DFT results

Calculations on Ru₂Co (11-20) in P-6m2, No. 187 (4.0 Å thin film) with r²SCAN+rVV10 yield a total magnetic moment per atom of 1.12 Bohr magnetons per atom.

Calculations on EuPd₃ in Pm-3m, No. 221 with DFT (PBEsol) yield a total magnetic moment per atom of 1.59 Bohr magnetons per atom.